{"formula": "K2NiH5", "sg": "P4/mmm", "xc": "r²SCAN+rVV10", "volume per atom [Å3/atom]": 14.0}
{"formula": "La3Ge3I2", "sg": "C2/m", "xc": "r²SCAN+rVV10", "volume per atom [Å3/atom]": 29.5}